We ran DFT-LDA on Zn3Sb2 (space group C2/m) (-2.4% biaxial strain in the (010) plane) and found that its calculated electronic band gap is 0.00 eV.
We ran DFT-LDA on As2S2Se (space group R-3m) (+0.75% biaxial strain in the (0001) plane) and found that its calculated electronic band gap is 0.59 eV. Experiment gives unstrained As2S2Se (amorphous) an optical gap of 1.79 eV (298 K, photon energy where absorption coefficient is about 8 cm-1, optical transmission).
We ran HSE06 hybrid DFT on Al<sub>2</sub>Te<sub>3</sub> (space group I4<sub>1</sub>md) and found that its calculated electronic band gap is 2.31 eV. When Al2Te3 (phase not stated) is measured, the band gap is 2.4 eV.
We ran SCC-DFTB (tight binding) on C (space group C2/m) (+1% [100] uniaxial strain, lateral dimensions fixed) and found that its calculated electronic band gap is 6.71 eV. Experiment gives unstrained C (diamond, Fd-3m) a band gap of 5.47 eV (300 K).
When In<sub>7</sub>AsSb<sub>6</sub> (space group I-4m2) is calculated with rev-vdW-DF2, the calculated electronic band gap is 0.00 eV.
We ran r2SCAN meta-GGA on Ca<sub>2</sub>Ni<sub>3</sub> (space group P-3m1) and found that its calculated electronic band gap is 0.00 eV.
When Cd<sub>6</sub>S<sub>2</sub>SeTe<sub>3</sub> (space group Cm) (under biaxial strain of +1% in the (001) plane) is calculated with AM05, the calculated electronic band gap is 0.49 eV.
We ran r2SCAN meta-GGA on ZnZrF<sub>6</sub> (space group P-31c) and found that its calculated electronic band gap is 6.47 eV.